DFT results

At the r²SCAN on HSE06 geometries level, H in an interstitial position next to substitutional C on the N site in AlN (charge -1, spin 1/2, about Cs symmetry, nucleus: Al with 3 N at 1.90 to 1.91 Å and 1 C at 1.91 Å, 2.31 Å from the atom with the most spin, mean of 2 alike) (remark: this charge is never the stable one; the isotropic part lacks core polarization) shows an isotropic ²⁷Al HFCC of 20.9 MHz and a ²⁷Al dipolar hyperfine coupling b (A_∥ = a_iso + 2b) of 2.57 MHz.

According to r²SCAN on HSE06 geometries, a vacancy on the Al sublattice next to substitutional Mg on the Al site in sapphire (Al2O3) (charge -1, spin 1/2, about C1 symmetry, nucleus: Al with 6 O at 1.76 to 2.08 Å, 1.92 Å from the atom with the most spin) (remark: the ground state is unsure; the isotropic part lacks core polarization) has an isotropic ²⁷Al HFCC of -14.8 MHz and a ²⁷Al dipolar hyperfine coupling b (A_∥ = a_iso + 2b) of 1.09 MHz.